Calculated properties

According to revPBE, alpha-CsHF2 in I4/mcm has a mean atomic volume of 20.4 Å^3/atom.
According to DFT (r2SCAN), beta-Pd₃Mg in Pm-3m, #221 has a mean atomic volume of 15.2 Å^3/atom.